Simulation summary

Calculations on rock-salt CrC with HISS yield a net spin moment of 1.01 Bohr magnetons per atom.
With HSE06, we obtain for La2GaCoO6 (R-3) (on the lattice of La2InGaO6) a net spin moment of 0.40 Bohr magnetons per atom.
Calculations on GaCo2LiO4 (I-42m, no. 121) with PBEsol yield a net spin moment of 0.00 Bohr magnetons per atom.
With PBEsol, we obtain for CrPb2SbO6 (C2/m, no. 12) a net spin moment of 0.30 Bohr magnetons per atom.
Calculations on AlFeMn2 (F-43m, no. 216) with MS-B86bl yield a net spin moment of 1.66 Bohr magnetons per atom.
With r2SCAN, we obtain for CoRhFeSi (F-43m, no. 216) (-2% uniaxial strain along [001]) a net spin moment of 1.39 Bohr magnetons per atom.
Calculations on NiO (R-3m, no. 166) (-3% uniaxial strain along [1-100], other dimensions held) with r2SCANh yield a net spin moment of 0.00 Bohr magnetons per atom.
Calculations on Li2RuBr6 (R-3) with r2SCAN+rVV10 yield a net spin moment of 0.22 Bohr magnetons per atom.
With PBEsol, we obtain for NiLi2O2 (R-3m, no. 166) a net spin moment of 0.40 Bohr magnetons per atom.
Calculations on 1T-VTe2 (P-3m1) (-4.5% biaxial strain in the (0001) plane) with r2SCAN+rVV10 yield a net spin moment of 0.46 Bohr magnetons per atom.
With optB86b-vdW, we obtain for CoLa (Cmcm, no. 63) a net spin moment of 0.25 Bohr magnetons per atom.
With r2SCAN+SOC, we obtain for GaFe (Pm-3m, no. 221) a net spin moment of 1.12 Bohr magnetons per atom.
With TASK, we obtain for GaGdO3 (R3c, no. 161) a net spin moment of 1.40 Bohr magnetons per atom.
With HISS, we obtain for Cu4RhFe (Amm2, no. 38) a net spin moment of 0.65 Bohr magnetons per atom.
Calculations on AuNi3Fe2 (P4/mmm, no. 123) with WC yield a net spin moment of 1.17 Bohr magnetons per atom.
Calculations on AuAgCo2Ca2Ge4 (C222, no. 21) with optB86b-vdW (remark: not the ground state) yield a net spin moment of 0.22 Bohr magnetons per atom.
With mTASK, we obtain for Mn2As (P4/nmm) (+1% uniaxial strain along [100]) a net spin moment of 2.82 Bohr magnetons per atom.
Calculations on CrGeF6 (P-1) (on the lattice of CuGeF6) with PBEsol yield a net spin moment of 0.50 Bohr magnetons per atom.
With LDA, we obtain for InFeAg2O4 (C2/m, no. 12) a net spin moment of 0.00 Bohr magnetons per atom.
With r2SCAN, we obtain for Ir3Mn3Mo3SiGe2 (Imm2, no. 44) (remark: doubtful) a net spin moment of 0.52 Bohr magnetons per atom.
With r2SCAN+rVV10, we obtain for PbCo2La2Si (P4mm, no. 99) (on the lattice of La2Co2GeSi) a net spin moment of 0.16 Bohr magnetons per atom.
Calculations on Rh4Fe3Ge (P4/mmm, no. 123) (at 8 GPa) with vdW-DF2 yield a net spin moment of 1.47 Bohr magnetons per atom.
With r2SCAN, we obtain for Sn2Cu2Eu (C2/m, no. 12) (on the lattice of CaCu2Sn2) a net spin moment of 1.38 Bohr magnetons per atom.
With PBEsol, we obtain for AlFeVMo (P4mm, no. 99) (on the lattice of MoMnFeAl) a net spin moment of 0.45 Bohr magnetons per atom.